elementary step CNC(CH₂)NC* → CH₂CNC* + CN* on Ru(0001) in the presence of 3.9 preadsorbed CN per nm², periodic surface cell of 1.02 square nanometres
functional: r2SCAN+rVV10//rev-vdW-DF2
remark: not checked against measurements; the layer rearranges into a higher form than its reference, and a lower one may exist
ΔEr (each adsorbed species calculated separately): 0.67 eV